DFT results

[HISS] In2SSe2 (C2/m), sheet, 1 layer: average electron effective mass = 0.46 m₀